compound	space group	system	functional	result
Ti2NbCN2	#107	neutral missing N atom (next to 4 Nb and 2 Ti), 54-atom supercell	DFT (PBEsol)	N(E) within ~0.4 eV of EF 0.365 states/eV per atom
Ta4FeP	#124	Zn dopant on a Fe site, 1-in-4 replacement	DFT (PBEsol)	N(E) within ~0.4 eV of EF 0.812 states/eV per atom
Nb6InS8	#143	neutral In on the S site (site 4 of 4), 30-atom supercell	HSE06 hybrid DFT	N(E) within ~0.4 eV of EF 0.228 states/eV per atom
Ag6BiAsO8	R3	-	WC	N(E) within ~0.4 eV of EF 0.422 states/eV per atom
Zr3Ta4C7	P-1	neutral C vacancy (site 1 of 4), 42-atom cell	r2SCAN+SOC	N(E) within ~0.4 eV of EF 0.230 states/eV per atom
Ca4Ag3Ge	#166	neutral B interstitial defect, 32-atom supercell	r2SCAN meta-GGA	N(E) within ~0.4 eV of EF 0.439 states/eV per atom
Cu3Sn	P63/mmc	Fe substituting for Sn, 1 in 6	r2SCAN meta-GGA	N(E) within ~0.4 eV of EF 0.308 states/eV per atom; spin polarisation of the electronic states near the Fermi level -14.21 %; net spin magnetisation per cell 3.234 Bohr magnetons; max. atomic spin moment ms 3.209 Bohr magnetons
Zr2BiAs	P63/mmc	Sb substituting for Bi, 1 in 8	r2SCAN meta-GGA	N(E) within ~0.4 eV of EF 0.327 states/eV per atom
Cu2SiTe4	I-42m	neutral Cu vacancy, 35-atom cell	vdW-DF3-opt1	N(E) within ~0.4 eV of EF 0.658 states/eV per atom
A15 Nb3Al	#223	Bi dopant on a Nb site, 1-in-24 replacement	HSE06 hybrid DFT	N(E) within ~0.4 eV of EF 0.732 states/eV per atom
HfPt4Se10	#164	neutral missing Pt atom (site 1 of 2), 45-atom supercell	HISS	N(E) within ~0.4 eV of EF 0.068 states/eV per atom
Cu3AlTe4	#215	Ga dopant on an Al site, 1-in-4 replacement	r2SCAN+rVV10	N(E) within ~0.4 eV of EF 0.454 states/eV per atom